First-principles data

With GGA-PBE, we obtain for NiRuGe2 [P2_1] (remark: doubtful) a DOS within ~0.2 eV of EF of 0.210 states/eV per atom.

Calculations on a Ge-on-Al substitution (Ge(Al)) in AlInS3 [R32] (1 in 6) with GGA-PBE (remark: doubtful) yield a net spin magnetic moment per cell of 0.224 Bohr magnetons and a largest atomic spin magnetic moment of 0.034 Bohr magnetons.

With r2SCAN+D4, we obtain for the (001) surface of AgP2 [P21/c] (10.9 Å film) (remark: doubtful: it includes the strain energy of another functional's geometry) a γ_surf of 1.23 J m-2.

With GGA-PBE, we obtain for a (1 0 0)-oriented surface of barium hydride chloride [P4/nmm] (6.6 Å film) a γ_surf of 0.44 J m-2.

Calculations on Ga substituting for Ge in In4SiGe3O14 [R-3m] (1 in 6) with GGA-PBE yield an a-axis length of 6.990 angstrom, a length of lattice vector c of 16.84 angstrom, a mean dopant–neighbour distance over the 6 closest atoms of 2.002 angstrom and a lattice volume change on a per-atom basis of 0.808 %.

With PET-MAD-S 1.6+D3(BJ) (machine-learned potential), we obtain for a (1 1 0)-oriented surface of B2 potassium iodide (9.2 Å film) a γ_surf of 0.24 J m-2. As measured, KI (Fm-3m) has a surface energy of 0.139 J/m² ((001) face, extrapolated to 0 K, cleavage or contact angle).

With r²SCAN, we obtain for the (100) surface of Mo3B2 [P4/mbm] (12.1 Å film) a computed Eg of 0.00 eV.

Calculations on a Ge-on-Ga substitution (Ge(Ga)) in beta-HGaO2 [Pmn2_1] (1 in 8) with r²SCAN yield an a-axis length of 2.992 angstrom, a unit-cell parameter b of 4.384 angstrom, a length of lattice vector c of 4.938 angstrom, a mean dopant–neighbour distance over the 6 closest atoms of 2.081 angstrom and a lattice volume change on a per-atom basis of 2.575 %.

With WC, we obtain for WMoPb2O8 [I-4] a hole effective mass mh* harmonically averaged over directions of 1.367 mₑ.

Calculations on the (110) surface of Cs2Au2Br3Cl3 [Fmm2] (16.1 Å film) with DFT-LDA (remark: doubtful: the k-mesh, or the interpolation on it, may be too coarse) yield an ionization potential of 6.69 eV.

With GGA-PBEsol, we obtain for Hf2N2S [P63/mmc] a stiffness matrix element C13 of 107.9 GPa, a stiffness matrix element C33 of 284.8 GPa, a stiffness matrix element C44 of 87.30 GPa, a Hill-averaged Poisson ratio of 0.309, a longitudinal sound velocity vl (polycrystalline) of 5.397 km s⁻¹ and a transverse elastic wave velocity in the polycrystal of 2.835 km s⁻¹.

With GGA-PBEsol, we obtain for ZrTiO4 [P2/c] a shortest interatomic distance of 1.916 angstrom.

With GGA-PBEsol, we obtain for a (11-20)-oriented surface of Zn2CdMgS4 [P3m1] (7.8 Å film) a mean distance to the closest neighbouring atom of 2.315 angstrom, a slab thickness between the outermost nuclei of 6.515 angstrom and a shortest interatomic distance of 2.238 angstrom.

Calculations on Al2Ni9Ge [P-3m1] with SevenNet-l3i5 (machine-learned potential) yield a formation energy of -0.41 eV/atom.

Calculations on a neutral Si vacancy (site 2 of 7) in Ta2W2GeSi7 [Imm2] (24-atom cell) with GGA-PBE yield a DOS within ~0.4 eV of EF of 0.378 states/eV per atom.

Calculations on a (0 1 0)-oriented surface of MoWTaTi [Cmm2] (6.8 Å film) with DFT-LDA yield a mean distance to the closest neighbouring atom of 2.668 angstrom, a slab thickness between the outermost nuclei of 4.619 angstrom and a shortest interatomic distance of 2.641 angstrom.

With GGA-PBE, we obtain for Cu substituting for Ru in MoRu [P-6m2] (1 in 18) an a-axis length of 2.761 angstrom, a length of lattice vector c of 4.447 angstrom, a mean dopant–neighbour distance over the 12 closest atoms of 2.757 angstrom and a lattice volume change on a per-atom basis of -0.243 %.

With SCAN, we obtain for the neutral O vacancy (V(O)) in magnesium oxide (32-atom cell, O-rich) (remark: doubtful: it includes the strain energy of another functional's geometry) a formation energy of 7.56 eV.

Calculations on neutral Ag on the Al site (Ag(Al)) (next to 12 Al) in AgAl [P4/mmm] (24-atom cell, Ag-rich) with r²SCAN (remark: doubtful) yield a formation energy of 0.29 eV.

With MACE-MPA-0 (machine-learned potential), we obtain for CoCdTe2 [R3m] (remark: not the ground state) a shear modulus (VRH average) of 12.14 GPa, a Hill Young's modulus EH of 32.54 GPa, a stiffness matrix element C11 of 51.84 GPa, a stiffness matrix element C12 of 24.77 GPa, a stiffness matrix element C13 of 20.16 GPa and a stiffness matrix element C33 of 74.67 GPa.

With GGA-PBEsol, we obtain for Li2TaNbO6 [Amm2] (remark: without LO-TO splitting) a maximum zone-center phonon frequency (no LO-TO splitting) of 882 1/cm.

With HSE06@PBE, we obtain for a (11-20)-oriented surface of AlBP2 [P3m1] (13.9 Å film) a computed Eg of 1.17 eV.

With PET-OMat-S (machine-learned potential), we obtain for a two-dimensional crystal of ordered MoS0.25Te1.75 [Pm] (1 layer) (remark: doubtful: it includes the strain energy of another functional's geometry) a formation energy of -0.27 eV/atom.

With rSCAN, we obtain for a (1 1 0)-oriented surface of zinc blende magnesium selenide (6.3 Å film) an ionization potential of 6.18 eV.

With r2SCAN+D3(BJ), we obtain for a two-dimensional crystal of GaTeCl [Pnnm] (3 layers) an electron effective mass m* of 0.31 mₑ.

With GGA-PBEsol, we obtain for a neutral Ta interstitial in LuScTa2O8 [P2] (24-atom cell) a largest atomic shift in the host crystal of 0.336 angstrom.

Calculations on GeSi2C2Sn [Cm] with PET-OMAD-S (machine-learned potential) yield a lowest optical phonon frequency at Γ (imaginary shown as negative) of 115.3 1/cm.

With HSEsol, we obtain for a (11-20)-oriented surface of AlB2P3 [P3m1] (8.5 Å film) an ionization potential of 5.64 eV.

Calculations on a two-dimensional crystal of aluminum chloride [C2/m] (2 layers) with PBE0@PBE yield a computed lowest direct band-gap energy E_dir of 7.629 eV.

With GGA-PBEsol, we obtain for a (0001)-oriented surface of In3Cd [P6_3/mmc] (8.1 Å film) a γ_surf of 0.42 J m-2.

Calculations on a neutral Sb interstitial (Sb(i)) in ordered AlAs0.4Sb0.6 [I-4m2] (30-atom cell, from the pure elements) with r²SCAN (remark: doubtful: it includes the strain energy of another functional's geometry) yield a formation energy of 4.06 eV.

With GGA-PBEsol, we obtain for a (11-20)-oriented surface of cesium nickel chloride [P6_3/mmc] (10.6 Å film) an ionization potential of 5.20 eV.